DFT results

At the transition-state theory on rev-vdW-DF2//r²SCAN+rVV10 level, TiCl4 adsorbed on clean Ru(0001) (1.01 nm² surface unit cell, gas-phase pressure of 10 Pa) (remark: this method missed its lab check on desorption) shows a log10(θ) at adsorption-desorption equilibrium for the intact molecule, 250 °C, reactions ignored of 0.0.
At the transition-state theory on ωB97M-V//r²SCAN+rVV10 level, H2 adsorbed on a full inhibitor layer of aniline (bound by aniline + OH* → C6H6N* + H2O; 4.2 per nm²) on a-HfO₂ with an OH site density of 6.7 sites/nm² (1.19 nm² surface unit cell, gas-phase pressure of 10 Pa) (remark: r2SCAN+rVV10 missed its lab check on layers' densities and losses; one patch of a glass that a learned potential made) shows a log10(θ) at adsorption-desorption equilibrium for the intact molecule, 250 °C, reactions ignored of -9.0.
At the transition-state theory on HSE06-D3(BJ)//r²SCAN+rVV10 level, dicarbonyl(methylcyclopentadienyl)(nitrosyl)molybdenum adsorbed on a full inhibitor layer of bis(dimethylamino)dimethylsilane (bound by SiMe2(NMe2)2 + H* → SiC4H12N* + C2H7N; 1.8 per nm²) on a-Al₂O₃ with an OH site density of 7.2 sites/nm² (1.11 nm² surface unit cell, gas-phase pressure of 10 Pa) (remark: not checked against measurements; one patch of a glass that a learned potential made; the slab has a lower form; with estimated vibrations) shows a log10(θ) at adsorption-desorption equilibrium for the intact molecule, 250 °C, reactions ignored of -8.4.
According to transition-state theory on rev-vdW-DF2//r²SCAN+rVV10, MoCl5 adsorbed on a full inhibitor layer of methanethiol (bound by MeSH → CH3S* + ½ H2; 7.8 per nm²) on bare Mo(110) (1.54 nm² cell, gas at 10 Pa) (remark: not checked against measurements; each molecule is taken to wait as the bound ion; the adsorbed precursor is ionized, so this holds only at about one per cell; with estimated vibrations) has a log10(θ) at adsorption-desorption equilibrium for the intact molecule, 400 °C, reactions ignored of 0.0.
According to transition-state theory on optB88-vdW//r²SCAN+rVV10, bis(cyclopentadienyl)dimethylhafnium adsorbed on amorphous Si₃N₄ film surface with NH₂ and NH site densities of 4.3 and 4.3 nm⁻², respectively (1.16 nm² surface unit cell, gas-phase pressure of 10 Pa) (remark: not checked against measurements; one patch of a glass that a learned potential made; the slab has a lower form) has a log10(θ) at adsorption-desorption equilibrium for the intact molecule, 250 °C, reactions ignored of -5.2.
At the transition-state theory on r²SCAN+rVV10 level, tetrakis(dimethylamido)molybdenum adsorbed on TiN(100) (clean surface) (1.16 nm² surface unit cell, gas-phase pressure of 10 Pa) (remark: not checked against measurements; crowded by its periodic images) shows a log10(θ) at adsorption-desorption equilibrium for the intact molecule, 250 °C, reactions ignored of 0.0.
At the transition-state theory on optB88-vdW//r²SCAN+rVV10 level, bis(ethylbenzene)molybdenum adsorbed on a full inhibitor layer of bis(dimethylamino)dimethylsilane (bound by SiMe2(NMe2)2 → SiC4H12N* + C2H6N*; 1.3 per nm²) on clean W(110) (1.48 nm² surface unit cell, gas-phase pressure of 10 Pa) (remark: not checked against measurements; a structure isn't fully relaxed; with estimated vibrations) shows a log10(θ) at adsorption-desorption equilibrium for the intact molecule, 250 °C, reactions ignored of -6.0.
At the transition-state theory on rev-vdW-DF2//r²SCAN+rVV10 level, TiCl4 adsorbed on a full inhibitor layer of acetic acid (bound by AcOH + OH* → C2H3O2* + H2O; 3.4 per nm²) on amorphous SiO2 with 4.1 OH per nm² (1.45 nm² cell, gas at 10 Pa) (remark: not checked against measurements; one patch of a glass that a learned potential made; the slab has a lower form; with estimated vibrations) shows a log10(θ) at adsorption-desorption equilibrium for the intact molecule, 250 °C, reactions ignored of -7.2.
At the transition-state theory on optB88-vdW//r²SCAN+rVV10 level, tricarbonyl(trimethylenemethane)ruthenium adsorbed on a full inhibitor layer of butylphosphonic acid (bound by BuPO3H2 + OH* → PC4H10O3* + H2O; 4.5 per nm²), less one molecule per cell, on hydroxylated monoclinic ZrO2(-111), with 4.5 bridging OH per nm² (1.33 nm² cell, gas at 10 Pa) (remark: not checked against measurements; the reference layer relaxed to a lower form; with estimated vibrations) shows a log10(θ) at adsorption-desorption equilibrium for the intact molecule, 250 °C, reactions ignored of -7.1.
According to transition-state theory on r²SCAN+rVV10, tetrakis(ethylmethylamido)hafnium adsorbed on a full inhibitor layer of pyridine (bound by pyridine → C5H4N* + ½ H2; 4.7 per nm²), less one molecule per cell, on bare Cu(111) (1.48 nm² cell, gas at 10 Pa) (remark: not checked against measurements; with estimated vibrations) has a log10(θ) at adsorption-desorption equilibrium for the intact molecule, 250 °C, reactions ignored of -6.5.
At the transition-state theory on HSE06-D3(BJ)//r²SCAN+rVV10 level, H2 adsorbed on AlN(0001) surface (3/4 ML NH₂ + 1/4 ML NH₃ atop Al) bearing N-MoF₅* formed from N-H* and MoF₆ with release of HF (1.00 nm² surface unit cell, gas-phase pressure of 10 Pa) (remark: not checked against measurements; the polar slab has an unscreened field; the precursor's own reaction is doubtful; the reference surface relaxed to a lower form) shows a log10(θ) at adsorption-desorption equilibrium for the intact molecule, 250 °C, reactions ignored of -7.7.
At the transition-state theory on rev-vdW-DF2//r²SCAN+rVV10 level, tricarbonyl(1,3-cyclohexadiene)ruthenium adsorbed on a-Ta₂O₅ with an OH site density of 4.7 sites/nm² (1.27 nm² surface unit cell, gas-phase pressure of 10 Pa) (remark: not checked against measurements; one patch of a glass that a learned potential made; the slab has a lower form) shows a log10(θ) at adsorption-desorption equilibrium for the intact molecule, 250 °C, reactions ignored of -6.1.
According to transition-state theory on r²SCAN+rVV10, MoO2Cl2 adsorbed on a full inhibitor layer of butanal (bound by butanal → C4H7O* + H*; 3.8 per nm²), less one molecule per cell, on pristine C54-TiSi₂(001) (1.57 nm² surface unit cell, gas-phase pressure of 10 Pa) (remark: not checked against measurements; the slab has a lower form; with estimated vibrations) has a log10(θ) at adsorption-desorption equilibrium for the intact molecule, 400 °C, reactions ignored of 0.0.